{"compound": "Ca₂Nb₂O₇", "space_group": "C2/m, No. 12", "method": "PBEsol", "calculated band-gap energy [eV]": 4.07, "lab value": "Ca2Nb2O7 (phase not stated): band gap = 4.3 eV (powder)"}
{"compound": "(010) HfTa₂MoC₄ surface", "space_group": "C2/m, No. 12", "system": "6.3-Å-thick slab", "method": "HSE06", "calculated band-gap energy [eV]": 0.00}
{"compound": "Hf5Ru4Zn", "space_group": "P4/mmm", "method": "HSEsol", "calculated band-gap energy [eV]": 0.00}
{"compound": "(110) Ca₅Mg₄Y surface", "space_group": "P4/mmm, No. 123", "system": "5.5-Å-thick slab", "method": "HSE06", "calculated band-gap energy [eV]": 0.00}
{"compound": "(110) Ca₃Mg₂Al surface", "space_group": "P4/mmm, No. 123", "system": "10.8-Å-thick slab", "method": "r2SCAN+rVV10", "calculated band-gap energy [eV]": 0.00}
{"compound": "Au4In3Sb", "space_group": "Cm", "method": "TM", "calculated band-gap energy [eV]": 0.00}
{"compound": "BaZn2Al5", "space_group": "Immm", "system": "(010) surface, 11.0 Å film", "method": "r2SCAN+SOC", "calculated band-gap energy [eV]": 0.00}
{"compound": "monoclinic AlNbO4", "space_group": "C2/m", "system": "(110) surface, 10.7 Å film", "method": "mTASK", "calculated band-gap energy [eV]": 4.64}
{"compound": "YZnGa₃", "system": "(100)-oriented slab, approx. thickness 8 Å, Al instead of the outermost Ga", "method": "HSEsol", "calculated band-gap energy [eV]": 0.00}
{"compound": "(010) NaO surface", "space_group": "Immm, No. 71", "system": "14.5-Å-thick slab", "method": "TASK", "remark": "doubtful: the result may have an error that comes from the set-up or the analysis", "calculated band-gap energy [eV]": 3.32}
{"compound": "Cu₃Ag₆Pd₃Sn₄", "space_group": "Cm, No. 8", "method": "HSE06", "calculated band-gap energy [eV]": 0.00}
{"compound": "ScCo₄Sn₂Ge₄", "space_group": "I4̄2m, No. 121", "method": "PBEsol", "calculated band-gap energy [eV]": 0.00}
{"compound": "(100) Ta₂NbMo₅ surface", "space_group": "I4/mmm, No. 139", "system": "4.5-Å-thick slab", "method": "HSE06", "calculated band-gap energy [eV]": 0.00}
{"compound": "ScInO", "space_group": "R3̄m, No. 166", "method": "HSE06", "calculated band-gap energy [eV]": 0.00}
{"compound": "(010) LuSeO₃Cl surface", "space_group": "Pnma, No. 62", "system": "3.4-Å-thick slab", "method": "HSE06", "calculated band-gap energy [eV]": 6.20}
{"compound": "(010) IrTe₅ surface", "space_group": "C2/m, No. 12", "system": "6.1-Å-thick slab", "method": "HSE06", "calculated band-gap energy [eV]": 0.00}